DFT results

## Al4P3As [R3m], strained +6.75% in shear between [1-100] and [0001]
BLYP results
mean electron effective mass: 0.36 m_e

## VSe2 [P-3m1], constrained to the HfSe2 lattice
PBE+D3(BJ) results
density of states at the Fermi level: 0.725 states/eV per atom
mean Fermi velocity: 1.605 10⁵ m/s
spin polarisation near the Fermi level: 75.86 %
largest spin moment on one atom: 1.336 μB

## Ba2ZrSnO6 [Fm-3m]
DFT-PBE results
remark: without LO-TO splitting
highest zone-center phonon frequency: 731 cm-1

## WMoS4 [P-6m2], +2.4% biaxial strain in the (0001) plane, other dimensions held
PBE+D3(BJ) results
hole mass (harmonic mean over directions): 0.619 m_e
energy relative to the unstrained cell: 17.09 meV/atom
mean in-plane stress, positive in tension: 6.481 GPa

## PbHg5SeTe5 [P3m1]
DFT (LDA) results
remark: doubtful: the gap is so narrow that the bands may be crossed or inverted
calculated smallest direct gap: 0.018 eV

## BaPbSn2O6 [P4/mmm], -0.5% uniaxial strain parallel to [100]
SevenNet-l3i5 (machine-learned potential) results
energy relative to the unstrained cell: 0.243 meV/atom
uniaxial stress, positive in tension: -1.097 GPa

## B-Nb2O5, +1.6% uniaxial strain parallel to [010]
DFT (LDA) results
calculated band gap: 2.58 eV
experimental value: unstrained Nb2O5 (amorphous): band gap = 3.4 eV

## SnSi6C7 [R3m], -1.5% uniaxial strain parallel to [0001]
DFT-PBEsol results
volume: 11.0 Å³/atom